DFT results

At the HSE06 hybrid DFT level, Si incorporated on the Zn sublattice in ZnTe (zinc telluride) (neutral, Si relaxed off-center, resembling a vacancy-interstitial pair) shows an on-site force constant of Si (softest direction) of 4.1 eV/Å², an on-site force constant of Si (intermediate direction) of 6.7 eV/Å² and an on-site force constant of Si (stiffest direction) of 6.7 eV/Å².